| Compound | System | Functional | Remark | Result |
|---|---|---|---|---|
| otherwise H-covered Si(110) | band of the bend of SiH bonded to Ge and two Si (2 modes per cell) at the reacting site after the step Si2H6(g) → Si2H5* + H* (at two bonded surface atoms (bare Ge and bare Ge)), 1.3 nm² cell | r2SCAN+rVV10 | the product may have lower forms | harmonic wavenumber (intensity-weighted mean) 630 cm-1; harmonic wavenumber with D in place of H 472 cm-1 |
| α-cristobalite SiO2(101) surface with 4.9 single silanol groups per nm² | band of the symmetric C-H stretch of CH3 bonded to O (2 modes per cell) at the reacting site after the step O-H* + Si(nPr)(OMe)3 → O-Si(nPr)(OMe)2* + MeOH, computational cell 1.6 nm² in area | rev-vdW-DF2 | such values missed their lab check in r2SCAN+rVV10; the product may have lower forms | harmonic wavenumber (intensity-weighted mean) 2932 cm-1 |
| AlN(10-10), with one F on each top Al and one H on each top N | band of the Al-F stretch of F bonded to Al (one mode per cell), computational cell 0.9 nm² in area | rev-vdW-DF2 | - | harmonic wavenumber 814 cm-1 |
| β-Si3N4(0001) surface terminated with 6.0 NH2 and 6.0 NH per nm² | band of the scissor of NH2 bonded to Si (6 modes per cell) at the reacting site after the step N-H* + MoCl5 → N-MoCl4* + HCl, computational cell 1.5 nm² in area | PBEsol | such values missed their lab check in r2SCAN+rVV10; the product may have lower forms | harmonic wavenumber (intensity-weighted mean) 1466 cm-1 |
| hydroxyl-terminated monoclinic HfO2(-111) with 2.3 terminal and 2.3 bridged OH per nm² | band of the Hf-O stretch of OH bonded to two Hf (mixed with the skeletal bend at Hf bonded to two Cl and four O; one mode per cell) at the reacting site after the step O-HfCl3* + H2O → O-HfCl2(OH)* + HCl (earlier: HfCl4 binds at O-H and loses Cl as HCl), computational cell 1.3 nm² in area | r2SCAN+rVV10 | such values missed their lab check in r2SCAN+rVV10; the product may have lower forms; less sure, as it couples to atoms that were held | harmonic wavenumber 438 cm-1; harmonic wavenumber with D in place of H 423 cm-1 |
| hydroxylated α-Al2O3(0001) (15.3 bridging OH/nm²) | band of the umbrella of CH3 bonded to Si (3 modes per cell) at the reacting site after the step O-H* + SiMe3Cl → O-SiMe3* + HCl, computational cell 1.4 nm² in area | HSE06-D3(BJ) | such values missed their lab check in r2SCAN+rVV10; the product may have lower forms | harmonic wavenumber (intensity-weighted mean) 1254 cm-1 |